crystal & symmetry & theory & ΔE$_{f}$ [eV/atom] \\
\hline
CaNi$_{4}$Sn$_{2}$ & I4/mcm & DFT-r2SCAN & -0.32 \\